Computed values

dissociation of an adsorbed C6 chain into 2 adsorbed CCC fragments on the Ru(101̄5) surface, chain-C6: a chain of bare carbon atoms | optB88-vdW//rev-vdW-DF2 (remark: the same calculation in rev-vdW-DF2 missed its lab check) | E_TS − E_IS, with the adsorbed reactant as initial state: 1.03 eV
the reaction CHC(CF)O* → CHC(C)O* + F* on Cu(111) | RPBE//rev-vdW-DF2 | E_TS − E_IS, with the adsorbed reactant as initial state: 1.00 eV
the reaction Al(CH3)2F* → Al(CH3)F* + CH3* on Al-terminated γ-TiAl(110) | RPBE//rev-vdW-DF2 | E_TS − E_IS, with the adsorbed reactant as initial state: 0.06 eV | transition-state level on the energy profile, with the gas-phase reactant as zero: -0.62 eV
ring opening of adsorbed cyclo[CCH(O)CHCCHCH] to CHCCHCHCCHO* on W(110) | r2SCAN+rVV10//rev-vdW-DF2 (remark: the same calculation in rev-vdW-DF2 missed its lab check) | E_TS − E_IS, with the adsorbed reactant as initial state: 0.24 eV
the reaction CH3C(N)NH2* → CH3C(N)NH* + H* on Co(0001) | r2SCAN+rVV10//rev-vdW-DF2 (remark: the same calculation in rev-vdW-DF2 missed its lab check) | E_TS − E_IS, with the adsorbed reactant as initial state: 1.09 eV
the reaction cyclo[C(CH3)CH2CH2CH2CH]* → cyclo[C(CH3)CH2CH2CHCH]* + H* on Si-terminated PtSi(011) (axes b < a < c) | optB88-vdW//rev-vdW-DF2 (remark: the same calculation in rev-vdW-DF2 missed its lab check; the saddle is mainly another motion than the bond's breaking) | E_TS − E_IS, with the adsorbed reactant as initial state: 1.15 eV | transition-state level on the energy profile, with the gas-phase reactant as zero: -0.66 eV
the reaction Al(hfac)I* → AlI* + hfac* on Al-terminated θ-CuAl2(001), hfac: hexafluoroacetylacetonate | rev-vdW-DF2 (remark: this method missed its lab check; the saddle has no imaginary mode on a rigid slab) | E_TS − E_IS, with the adsorbed reactant as initial state: 0.68 eV
surface dissociation of adsorbed I2 to 2 adsorbed I atoms on the silicon-terminated (101̄2) facet of TaSi₂ | rev-vdW-DF2 (remark: this method missed its lab check; the saddle is mainly another motion than the bond's breaking) | E_TS − E_IS, with the adsorbed reactant as initial state: 0.04 eV | transition-state level on the energy profile, with the gas-phase reactant as zero: -0.70 eV
the reaction Co(Cp)* → Co(cyclo[CCHCHCHCH])* + H* on Co/Si-terminated CoSi(100) precovered with 13.7 Si per nm², 1.17 nm² cell | r2SCAN+rVV10//rev-vdW-DF2 (remark: the same calculation in rev-vdW-DF2 missed its lab check on clean surfaces' barriers; the surface itself rearranges; the layer rearranges into a higher form than its reference, and a lower one may exist; the slab's lower magnetic state isn't used) | E_TS − E_IS, with the adsorbed reactant as initial state: 1.82 eV
the reaction AlClI3* → AlClI2* + I* on Al/Ir-terminated IrAl(110) | optB88-vdW//rev-vdW-DF2 (remark: the same calculation in rev-vdW-DF2 missed its lab check; a bond is so stretched that an adsorbate may be little more than its pieces; the saddle has no imaginary mode on a rigid slab; further bonds break past the saddle) | E_TS − E_IS, with the adsorbed reactant as initial state: 0.01 eV
surface reaction SiHCl_ads → SiCl_ads + H_ads on single-crystal Ir(111) | RPBE//rev-vdW-DF2 (remark: the saddle is mainly another motion than the bond's breaking) | E_TS − E_IS, with the adsorbed reactant as initial state: 0.01 eV
the reaction CH2N* → HCN* + H* on Si-terminated hexagonal MoSi2(10-11) | rev-vdW-DF2 (remark: this method missed its lab check) | E_TS − E_IS, with the adsorbed reactant as initial state: 0.77 eV
Mo(acac)3(ad) → Mo(acac)2(ad) + acac(ad) at the molybdenum (110) surface, acac: acetylacetonate | r2SCAN+rVV10//rev-vdW-DF2 (remark: the same calculation in rev-vdW-DF2 missed its lab check; the barrier may be too low, as DFT didn't follow the whole path; an earlier saddle may be higher) | E_TS − E_IS, with the adsorbed reactant as initial state: 1.27 eV | transition-state level on the energy profile, with the gas-phase reactant as zero: -6.01 eV
the reaction RhO(cod)* → Rh(cod)* + O* on Rh(211), cod: 1,5-cyclooctadiene | r2SCAN+rVV10//rev-vdW-DF2 (remark: the same calculation in rev-vdW-DF2 missed its lab check; the slab's lower magnetic state isn't used) | E_TS − E_IS, with the adsorbed reactant as initial state: 0.29 eV
Al(N(CH₃)₂)(Me-amd)* → Al(N(CH₃)₂)* + Me-amd* on the Al/Ni-terminated NiAl(110) surface, Me-amd: N,N'-dimethylacetamidinate | optB88-vdW//rev-vdW-DF2 (remark: the same calculation in rev-vdW-DF2 missed its lab check; the saddle has no imaginary mode on a rigid slab; DFT didn't follow the whole path) | E_TS − E_IS, with the adsorbed reactant as initial state: 1.06 eV
decomposition of surface-bound CHCHCHCCH to surface-bound CHCHCHC and CH on silicon-terminated CoSi₂(111) | optB88-vdW//rev-vdW-DF2 (remark: the same calculation in rev-vdW-DF2 missed its lab check; the surface itself rearranges) | E_TS − E_IS, with the adsorbed reactant as initial state: 2.03 eV